Calculated properties

PbCdS₂ (space group P3m1, No. 156); GGA-PBE; volume per atom 30.7 Å³ per atom
TaMoS₂Se₂ (space group P3m1, No. 156); PBE+D3(BJ); volume per atom 19.3 Å³ per atom